DFT results

LaLuO3 (Pnma, #62)
functional: Boltzmann equation in r2SCAN
r2SCAN BTE coherent share of κ_lat at 300 K: 16.71 %
ratio of maximum to minimum directional lattice thermal conductivity at 300 K from the Boltzmann transport equation with the r2SCAN functional: 1.06
lowest directional κL at 300 K (r2SCAN): 2.65 W/m-K
mean relative phonon linewidth at 300 K (BTE, r2SCAN): 4.12 %
average lattice thermal conductivity at 300 K from the Boltzmann transport equation with r2SCAN: 2.76 W/m-K

Ta2ReB2 (P4/mbm, #127), (201) surface plane
functional: r2SCAN
surface energy γ: 3.18 J/m²

AgZnInTe3 (Cm, #8)
functional: Boltzmann equation in the hybrid HSE06
coherence fraction κC/κL at 300 K (HSE06, BTE): 2.05 %
κL,max/κL,min at 300 K (HSE06, BTE): 1.23
LTC in the most thermally resistive direction at 300 K from the phonon Boltzmann equation at the HSE06 level: 2.66 W/m-K
mean relative phonon linewidth at 300 K (BTE, HSE06): 2.28 %
directionally averaged HSE06 κL at 300 K: 3 W/m-K

GaGeO3 (P-31m, #162)
functional: a model fitted to full electron-phonon transport (PBEsol, on bands fitted to HSE06's)
optimized power factor S²σ for electron doping (directional mean, model calibrated on full matrix elements): 4.1 μW/(cm K²)

Hg2ZnTe3 (Cc, #9)
functional: Boltzmann equation in r2SCAN+rVV10
r2SCAN BTE coherent share of κ_lat at 300 K: 16.24 %
ratio of maximum to minimum directional lattice thermal conductivity at 300 K from the Boltzmann transport equation with the r2SCAN functional: 1.33
r2SCAN BTE phonon thermal conductivity κph in the direction of poorest heat conduction at 300 K: 0.51 W/m-K
mean relative phonon linewidth at 300 K (BTE, r2SCAN): 6.25 %
average lattice thermal conductivity at 300 K from the Boltzmann transport equation with r2SCAN: 0.61 W/m-K

YGe64 (P-43m, #215)
functional: r2SCAN
K0: 62 GPa

GdY3V4O16 (C222, #21)
functional: r2SCAN+U
Λ50 (r2SCAN+U phonon BTE, 300 K): 32.9 nm
four-phonon contribution to the total scattering rate of heat-carrying phonons at 300 K (BTE, r2SCAN+U): 7.3 %

Ba2S3 (I41md)
functional: HSE06
computed direct band gap: 2.58 eV

Ca7SiN6 (Pbcn, #60), wavelength: 355, thickness: 2000, diameter: 50, bias: 3, gap: G0W0, bands: semilocal
functional: G₀W₀@r2SCAN, without spin-orbit coupling
computed bandgap of the photodiode absorber: 3.15 eV

ZnFeO4 (P2/c, #13)
functional: HSE06
computed bandgap energy: 1.18 eV

ScNb2C3 (Pnma, #62)
functional: r2SCAN
magnetic moment: 0.00 μB/atom

ThRhSn (P-62m)
functional: r2SCAN
formation energy per atom: -0.98 eV atom⁻¹